{"compound": "Sn2Rh", "space_group": "Fm-3m, #225", "method": "PET-OMat-S (machine-learned potential)", "Voigt–Reuss–Hill shear modulus [GPa]": 17.06, "isotropic Young's modulus in the Voigt–Reuss–Hill (VRH) scheme [GPa]": 48.42, "elastic stiffness c11 [GPa]": 124.3, "elastic stiffness c12 [GPa]": 87.22, "elastic stiffness c44 [GPa]": 16.15, "VRH Poisson's ratio": 0.419}